DFT results

rev-vdW-DF2 run on elementary step Si2H6* → SiH3SiH2* + H* on Cl-covered Mo(110) with 8.9 preadsorbed Cl atoms per nm², slab area 1.12 × 10⁻¹⁴ cm² per cell (remark: this method missed its lab check on clean surfaces' barriers; the layer rearranges into a higher form than its reference, and a lower one may exist; the barrier may be far too high, as the top wasn't joined to the reactant; getting through the layer probably has a higher barrier; no saddle, as the path falls straight to the products) finished: barrier along the proposed path, relative to the gas-phase reactant = 0.27 eV
HSE06-D3//r²SCAN+rVV10 run on GaMe3 adsorbed on amorphous InGaZnO4 with 6.9 OH per nm², molecularly adsorbed at 0.86 per nm² (remark: not checked against measurements; one small patch, and a learned potential made the glass; the surface is metastable, as it has a lower form; at best metastable, as a reacted form is lower in r2SCAN+rVV10) finished: adsorbate binding energy Eb (more negative = stronger binding) = -1.32 eV
rev-vdW-DF2 + harmonic transition-state theory run on near-surface diffusion of O away from the bulk in Al/Ir-terminated IrAl(110), oxygen at 2.0 atoms per nm², moving from its lowest energy minimum at depths of 2.15 to 4.3 Å to its lowest at depths up to 2.15 Å (remark: not checked against measurements; a whole plane shifted sideways, so it may depend on the slab's size) finished: log₁₀(k/s⁻¹) at 200 °C = 6.6, log₁₀(k/s⁻¹) at 300 °C = 7.7, log₁₀(k/s⁻¹) at 400 °C = 8.5
rev-vdW-DF2 run on the reaction HCOOH* + F* → HCOO* + HF* on Ir(111) (remark: not checked against measurements) finished: ΔrE for separately adsorbed species = -0.54 eV
PBE0-D3(BJ)/SMD//B3LYP-D4 run on Si–N bond cleavage in Si(NH2)3-NHCH3 (a cluster model of SiCN) by HF2⁻ in aqueous solution, 3 additional explicit H₂O, etchant at 1 mol L⁻¹, associative reaction path (remark: this method missed its lab check; ωB97M-V's Si-N barriers are far below those from measured etch rates) finished: free energy of activation ΔG_act (25 °C, max. rise from reactants or any prior minimum) = 31.0 kJ/mol, common logarithm of the transition-state theory (TST) rate per bond per second in 1 molar etchant at 25 °C = 7.4
r²SCAN on HSE06 geometries run on Si, Zr(i) center, charge +2, spin 1, about C3v symmetry, nucleus: Si with 4 Si at 2.35 Å, 6.12 Å from the atom with the most spin, mean of 6 alike (remark: the isotropic part lacks core polarization) finished: isotropic part of the ²⁹Si hyperfine tensor = -4.38 MHz, axial component b of the ²⁹Si hyperfine tensor (A∥ = a + 2b) = -0.46 MHz
B2GP-PLYP-D3(BJ)//ωB97X-D3(BJ) run on dissociative electron ionisation of an isolated SiOBr2 molecule into SiBr2⁺, atomic oxygen and 2 outgoing electrons (remark: not checked against measurements) finished: thermodynamic energy threshold E_thr at 0 K = 14.60 eV
DFT-HSE06 run on single Se-for-W substitution in a freestanding 2H-WSe2 monolayer strained in plane to εxx = εyy = −2% (remark: such sites, shapes and spins missed their lab check) finished: total magnetic moment (spin only) in charge state +1 = 1 μ_B, total magnetic moment (spin only) in charge state -1 = 1 μ_B, total magnetic moment (spin only) in charge state -2 = 0.0 μ_B
transition-state theory on rev-vdW-DF2//r²SCAN+rVV10 run on bare W(110) surface, reaction [C6H5N3]* + Mo(CO)6 → [C6H5N3]Mo(CO)5* + CO at a full inhibitor layer of benzotriazole (bound by benzotriazole → C6H5N3*; 2.0 per nm²), 1.48 nm² periodic slab, gas held at 10 Pa (remark: not checked against measurements; with estimated vibrations) finished: log10 of the surface reaction rate constant relative to the adsorbed state, k in s⁻¹, T = 250 °C = 0.4
DFT-PBEsol run on LiAl3 (space group Pm-3m), randomly distributed Li vacancies, 23% of Li sites, equivalent to 5.8 per 100 total lattice sites finished: minimum Li–Li nearest-neighbor distance = 3.92 angstrom, shortest Li–Al distance = 2.78 angstrom, minimum Al–Al nearest-neighbor distance = 2.72 angstrom
r²SCAN + transition-state theory with a kT/h prefactor run on regular Si-O bond near the interface of SiO2 on the polar faces of Al0.25Ga0.75N, 1.6 Å into the amorphous SiO2 from interface 1, the metal face, (0001), of Al0.25Ga0.75N against SiO2, total charge 0, reaction: Si-O + H2 → Si-H + H-O (remark: one path at one site in one model; may include a change elsewhere in the stack; not checked against measurements) finished: order of magnitude, log10(k/s⁻¹), of the forward rate with zero-point vibrational energy correction at 125 °C = -3.7, order of magnitude, log10(k/s⁻¹), of the forward rate with zero-point vibrational energy correction at 400 °C = 3.3, log10 of the ZPE-corrected reverse rate constant in s⁻¹ at 125 °C = -5.5, log10 of the ZPE-corrected reverse rate constant in s⁻¹ at 400 °C = 2.3
r²SCAN-D4//ωB97X-D3(BJ) run on gaseous SiHF2Cl, name: chlorodifluorosilane (remark: not checked against measurements; the ion is at best metastable) finished: anion vertical detachment energy = 2.44 eV
DFT-r2SCAN run on β-Ga2O3, Te(O) center, charge state 0, at the O site coordinated by 3 Ga at 1.84–1.94 Å finished: Bader charge of one O atom 3.1 Å from the defect center = -1.30 e, O Bader charge averaged over 2 atoms located 3.2 Å from the center of the defect = -1.30 e, Bader charge of one Ga atom 3.2 Å from the defect center = 1.99 e, Bader charge of one O atom 3.3 Å from the defect center = -1.28 e, Bader charge of one O atom 4.3 Å from the defect center = -1.31 e
DFT-PBEsol run on Ir4/Cu(100), most stable structure located, not reacted with the substrate (remark: the same calculation in r2SCAN+rVV10 missed its lab check; a larger cell may hold a lower, longer shape) finished: energy gain per atom on clustering of isolated adatoms (positive if clustering is favorable) = 1.02 eV, formation energy per atom relative to the bulk metal = 1.61 eV, per-atom atomisation energy of the adsorbed cluster into gas-phase atoms, leaving the clean slab = 6.77 eV, fragmentation energy, N → 2 + 2 atoms, both fragments adsorbed = 2.00 eV
rev-vdW-DF2//r²SCAN+rVV10 run on initially bare NiSi(010), in the setting Pnma, whose b is the shortest axis, after adsorbing 3.5 H per nm², reaction H(g) → H(surface), 1.13 nm² cell (remark: not checked against measurements; the starting surface has a lower form) finished: cumulative average reaction energy up to this coverage, starting from zero = -2.94 eV
scalar-relativistic Hartree-Fock run on isolated Ti⁰–Co⁰ atom pair, lowest state found, E(AB) − E(A) − E(B) (remark: not checked against measurements) finished: interaction energy ΔE_int at 1.1 Å = 38.98 eV, interaction energy ΔE_int at 1.2 Å = 25.49 eV, interaction energy ΔE_int at 1.3 Å = 17.50 eV, interaction energy ΔE_int at 1.4 Å = 13.11 eV, interaction energy ΔE_int at 1.5 Å = 10.35 eV, interaction energy ΔE_int at 1.6 Å = 7.926 eV
PBE0-D3(BJ) run on gas-phase reaction Al(iPr-amd)Cl2 → AlCl2 + iPr-amd, iPr-amd: N,N'-diisopropylacetamidinate (remark: not checked against measurements) finished: ΔHr(T = 298 K) = 512.6 kJ/mol, entropy change of the reaction at 298 K and 1 bar = 202 J/(mol K)
rev-vdW-DF2 run on SiH3-covered Si-terminated HfSi(210) surface (cell axes b < c < a), slab area 1.07 × 10⁻¹⁴ cm² per cell (remark: at best metastable in rev-vdW-DF2) finished: work function at a coverage of 7.5 per nm² = 4.57 eV, mean Bader charge per adsorbate at 7.5 per nm² = -0.31 e, work function at a coverage of 9.4 per nm² = 4.68 eV, mean Bader charge per adsorbate at 9.4 per nm² = -0.27 e
rev-vdW-DF2 run on the reaction CH3CH2CH* → CH3CH2C* + H* on Sc/Si-terminated ScSi(010) (axes c < a < b) (remark: not checked against measurements; the program warned about an electronic state) finished: ΔrE for separately adsorbed species = -0.19 eV
r²SCAN-D4//ωB97X-D3(BJ) run on the gas-phase dissociative ionization e⁻ + Sb(NH2)3 → Sb(NH2)2⁺ + NH2 + 2 e⁻ (remark: not checked against measurements) finished: thermodynamic energy threshold E_thr at 0 K = 9.18 eV
DFT-r2SCAN run on 4H-SiC, Ca(C) center, substitutional site 2b, coordination number 4 with Si ligands, mean bond length at the site 1.88 Å finished: Q_Bader(Ca), q = +4 = 1.27 e, Q_Bader(Ca), q = +3 = 1.25 e, Q_Bader(Ca), q = +2 = 1.20 e, Q_Bader(Ca), q = +1 = 1.17 e, Q_Bader(Ca), q = -1 = 1.17 e, Q_Bader(Ca), q = -2 = 1.24 e
r²SCAN+rVV10 run on GaEt3 adsorbed on bare α-Al2O3(0001), molecularly adsorbed at 0.73 per nm² (remark: not checked against measurements; at best metastable, as a reacted form is lower in r2SCAN+rVV10) finished: adsorbate binding energy Eb (more negative = stronger binding) = -2.23 eV
DFT-r2SCAN run on O_i in a-In-Zn-O (In:Zn = 5:1), in the -1 charge state, where oxygen bonds to indium atoms at 2.14, 2.25 and 2.26 Å (remark: a learned potential made the glass) finished: Bader charge on that O atom = -0.99 e
binary-encounter-Bethe (BEB) theory on Hartree-Fock orbitals with an ωB97M-V threshold run on gaseous Ti(NMe2)2(OH), name: bis(dimethylamido)(hydroxo)titanium (remark: not checked against measurements; Hartree-Fock's electronic state may differ from DFT's) finished: k_ion (Maxwellian electrons, kBT = 2 eV) = 1e-15 m³/s, k_ion (Maxwellian electrons, kBT = 3 eV) = 5.6e-15 m³/s, k_ion (Maxwellian electrons, kBT = 5 eV) = 3e-14 m³/s, k_ion (Maxwellian electrons, kBT = 10 eV) = 1.4e-13 m³/s
r²SCAN ΔSCF on r²SCAN+rVV10 geometries run on CH3-functionalized a-SiO2 with 4.1 Si-CH3 sites per nm², Cl atom (bonded to Zr; Cl-Zr 2.41 Å; one of 2 alike) of intact adsorbed ZrCl4, surface concentration Γ = 0.69 nm⁻² (remark: its lab check passed, but had no case like this; one small patch, and a learned potential made the glass; at best metastable, as a reacted form is lower) finished: Cl 2p3/2 XPS peak position on a binding-energy scale zeroed at the adsorbate-free surface's vacuum level and calibrated with one measured line = 203.19 eV
DD-r²SCAN run on MgO (space group Fm-3m), Na on Mg's site, in its lowest form at each charge (remark: not checked against measurements) finished: principal value of the isotropic elastic dipole tensor, P, for q = -1 and EF = E_VBM (positive = expansive) = 6.0 eV
ωB97X-D3(BJ) run on gas-phase reaction Si(CH3)2(N(CH3)2)2 + Si(O)(OSiH3)3 → Si(CH2)(CH3)(N(CH3)2)2 + Si(OH)(OSiH3)3, second reactant: a molecular model of a non-bridging oxygen, which is an Si-O radical; surface modeled: silica finished: distance between the C and H atoms of the reacting bond in the first reactant = 1.10 angstrom, Mayer's bond order for the reacting carbon-hydrogen bond in the first-listed reactant = 0.92, net atomic charge on the first reactant's reaction-site C from Hirshfeld population analysis = -0.24 e
BEEF-vdW on rev-vdW-DF2 geometries run on clean Cu2O(111) surface, ordered monolayer of the amine C8H19N (R-NH2 → RNH2*, R = octyl), surface density 4.84 molecules per nm², 3 in each cell (remark: this kind of calculation missed its lab check; such changes were mostly too negative; a non-stoichiometric surface may be more stable; not every molecule is bonded to the surface; includes a rearrangement of the surface) finished: work function shift ΔΦ on coating (vacuum-level step, excluding band bending) = -2.50 eV
DFT-PBEsol run on single Ru adatom on bare wurtzite ZnO(10-10), unreacted on the surface (remark: the same calculation in r2SCAN+rVV10 missed its lab check; rests on an intact structure that is metastable against reacting with the surface) finished: atomic binding energy to the surface, referenced to the atom in vacuum (positive if bound) = 2.51 eV
r²SCAN+rVV10 run on amorphous Si3N4 with 4.3 NH2 and 4.3 NH per nm², reaction [C2H3O2]* + Hf(NMe2)4 → NMe2* + [C2H3O2]Hf(NMe2)3 (Hf(NMe2)4 = tetrakis(dimethylamido)hafnium) at a full inhibitor layer of acetic acid (bound by AcOH + NH2* → C2H3O2* + NH3; 4.3 per nm²), 1.16 nm² cell (remark: an unconfirmed saddle; one patch of a glass that a learned potential made; the slab has a lower form) finished: length of the reacting Hf–O bond in the transition-state structure = 3.68 angstrom, length of the reacting N–Si bond in the transition-state structure = 2.91 angstrom, length of the reacting Hf–N bond in the transition-state structure = 2.17 angstrom, length of the reacting O–Si bond in the transition-state structure = 1.79 angstrom
PBEsol + Landauer transport run on Mo (bcc)/NiAl (CsCl prototype) junction with both layers (110)-oriented, from bottom to top, interface supercell of 15:9 surface cells, strain no more than 1.3%, close-packed rows 23° off those of the crystal before (remark: the same calculation in r2SCAN missed its lab check on sharp joins of pure metals; an idealized interface) finished: area-normalized resistance = 1.32 fΩ m², mean probability of electron backscattering into the lower Mo for incidence from that side = 62.7 %, mean electron reflection probability for incidence from the upper NiAl = 56.1 %, G/A (Landauer) = 0.4494 ×10¹⁵ S/m²
r²SCAN+rVV10 run on O-adsorbed Rh(100) (θ = 27.9 O/nm², initially adsorbate-free surface), periodic surface cell, 1.15 nm² in area (remark: a rebuilt layer, which a real surface needn't reach; from a provisional projection; its electronic state is in doubt) finished: ICOHP(O-Rh), mean for added O bonded to 3 Rh = -3.57 eV, mean BO(O–Rh) by ICOBI, added O bonded to 3 Rh = 0.53